First-principles data

Calculations on the point defect Pb_In (next to 1 As and 3 Sb) in In3AsSb2 (P3m1) (on 1 of 12 sublattice sites) with PBE (remark: doubtful: it includes the strain energy of another functional's geometry) yield a substitution energy of 0.84 eV. Calculations on the (11-20) surface plane of δ′-niobium nitride (P6_3/mmc) (t_film = 4.4 Å) with PET-OMAD-S (machine-learned potential) yield a surface formation energy of 2.49 J/m^2. Calculations on the (110) surface of fluorite-type Al2Cu (Fm-3m) (6.1 Å film) with PBEsol yield a surface formation energy of 1.43 J/m^2. With PBE, we obtain for the (001) surface plane of lutetium tantalate (LuTaO4) (P2/c) (t_film = 5.2 Å) an IP of 6.73 eV. With optB88-vdW, we obtain for the point defect P_Te (site 4 of 5) in HfPt2SeTe5 (P3m1) (on 1 of 20 sublattice sites) (remark: doubtful: it includes the strain energy of another functional's geometry) a substitution energy of 0.35 eV. With PBEsol, we obtain for the neutral point defect Vac_In (site 3 of 3) in In7Te10 (R32) (34-atom host supercell) a mean outward NN displacement Δr around the defect of -0.052 Å and a largest displacement of a host atom of 1.342 Å. Calculations on a 2D sheet of ordered In0.5Ga0.5Se0.5Te0.5 (P3m1) (layer count 1) with r²SCAN+D3(BJ) (remark: doubtful) yield an E_vac − E_CBM of 3.48 eV. Calculations on SnBiSbSe4 (R3m) with rev-vdW-DF2 yield a lattice parameter a of 4.139 Å and a unit cell dimension c of 39.60 Å. Calculations on the (010) surface plane of PtNiGeSi (Pmc2_1) (t_film = 17.7 Å) with LDA yield a work function of 4.82 eV. With PBE+D3, we obtain for the (010) surface plane of ordered Ge0.5Si0.5O2 (Pmn2_1) (t_film = 17.3 Å) (remark: doubtful: it includes the strain energy of another functional's geometry) a surface formation energy of 0.95 J/m^2. With PBE, we obtain for the neutral point defect O_i in Nb2CO (P-6m2) (36-atom supercell, referenced to the pure elements) a formation enthalpy of -0.79 eV. Calculations on Au3Y3Se5S (R3) with PBE (remark: doubtful) yield a polycrystalline shear modulus in the Voigt-Reuss-Hill approximation of 10.88 GPa, a Young's modulus E in the Hill approximation of 29.65 GPa, an isotropic Poisson ratio (VRH) of 0.362, an isotropic aggregate VP of 2.780 km/s, a vt (polycrystal) of 1.292 km/s and a Debye characteristic temperature from elastic data of 143.9 K. Calculations on ordered Sc0.8In0.2N (R-3m) with MACE-MPA-0 (machine-learned potential) yield a bulk modulus B of 183 GPa. Calculations on the neutral point defect Mg_Zn (site 5 of 5) in MgZn5O6 (P3m1) (36-atom host supercell) with HSE03 yield a computed maximum gap around the Fermi energy of 2.581 eV and a computed HOMO-LUMO gap of 2.581 eV. With LDA, we obtain for the point defect Cu_Mn (next to 2 N) in Mn6Ga2CN (P4/mmm) (Cu doping level: 16.7%) a near-Fermi-level density of states (DOS, window half-width ≈ 0.4 eV) of 0.805 states/eV per atom, an electron spin polarization in an energy window around EF of -23.13 %, a net spin magnetic moment per cell of 6.79 μ_B and a maximum site-projected spin moment of 1.705 μ_B. Calculations on BaSrNF (R3m) with PBEsol (remark: doubtful) yield a hole effective mass mh* harmonically averaged over directions of 3.772 m_0. With PBE, we obtain for the (100) surface plane of HfPtGe2 (Pmn2_1) (t_film = 7.6 Å) a near-Fermi-level density of states (DOS, window half-width ≈ 0.2 eV) of 0.556 states/eV per atom. Calculations on RuPdNiSi6 (I4mm) with PBEsol (remark: doubtful: it includes the strain energy of another functional's geometry) yield a ΔEf of -0.36 eV per atom. With r²SCAN+SOC, we obtain for the neutral point defect S_W (site 1 of 2) in a sheet of NbW2S6 (27-atom host supercell) a near-Fermi-level density of states (DOS, window half-width ≈ 0.4 eV) of 0.353 states/eV per atom. Calculations on the point defect Nb_W in ordered W0.5Mo0.5O3 (P4mm) (on 1 of 4 sublattice sites) with LAK yield a computed maximum gap around the Fermi energy of 0.954 eV and a computed HOMO-LUMO gap of 0.000 eV. Calculations on a thin (001)-oriented layer of Sc2SnO5 (thickness: approx. 10 Å, indexing: ordered cell, substitution: Se for outermost O) with PBE yield an E_vac − E_CBM of 5.35 eV. Calculations on the (010) surface plane of InGa2N3 (Imm2) (t_film = 15.0 Å) with PBE yield an E_vac − E_CBM of 5.04 eV. Calculations on the neutral point defect Vac_S in ordered Hg0.5Zn0.5S0.5Se0.5 (R3m) (28-atom supercell, referenced to the pure elements) with PBE yield a formation enthalpy of 1.33 eV. With PBEsol, we obtain for the (11-20) surface of Ga2PAs (P3m1) (5.9 Å film) an average nearest-neighbor distance of 2.356 Å, a z_max − z_min of the slab's atomic positions of 4.457 Å and a minimum nearest-neighbour distance of 2.304 Å. Calculations on the (100) surface plane of ordered TiSe0.5S0.5 (Imm2) (t_film = 6.6 Å) with PBEsol yield an average nearest-neighbor distance of 2.442 Å, a z_max − z_min of the slab's atomic positions of 5.703 Å and a minimum nearest-neighbour distance of 2.388 Å. Calculations on the neutral point defect Vac_Al in ordered NaAlSi0.5Ge0.5 (P4mm) (24-atom host supercell) with LDA yield a near-Fermi-level density of states (DOS, window half-width ≈ 0.4 eV) of 0.247 states/eV per atom. Calculations on the (0001) surface plane of Ru2Ir (P-3m1) (t_film = 13.2 Å) with PBEsol yield an average nearest-neighbor distance of 2.635 Å, a z_max − z_min of the slab's atomic positions of 10.84 Å and a minimum nearest-neighbour distance of 2.631 Å. Calculations on B1 zirconium nitride with vdW-DF (remark: doubtful: it includes the strain energy of another functional's geometry) yield a ΔEf of -1.95 eV per atom. As measured, it has a formation enthalpy of -87 kcal/mol (298 K). With PBE+D3(BJ), we obtain for the neutral point defect N_Ga in wurtzite gallium nitride (P6_3mc) (36-atom host supercell, Ga-rich regime) (remark: doubtful: it includes the strain energy of another functional's geometry) a formation enthalpy of 8.68 eV. With optB86b-vdW, we obtain for ordered Zr0.25Ti0.75O2 (P2/m) a computed maximum gap around the Fermi energy of 1.975 eV and a computed HOMO-LUMO gap of 1.975 eV. Calculations on the (100) surface plane of ordered Sn0.5Ge0.5O2 (P-42_1m) (t_film = 9.2 Å) with PBE+D3(BJ) yield an E_vac − E_CBM of 6.21 eV. With r2SCAN, we obtain for the (100) surface plane of titanium dioxide(B) (C2/m) (t_film = 11.6 Å) (remark: doubtful: the cell's symmetry or starting geometry may have kept it from a lower structure) an E_vac − E_CBM of 4.23 eV. In experiments on TiO2 (phase not stated), the electron affinity is 4.1 eV (from conduction band minimum versus vacuum).